Calculated properties

(101) monoclinic HgCu2SiTe2S2 surface [C2]; r²SCAN; surface energy: 0.34 J/m^2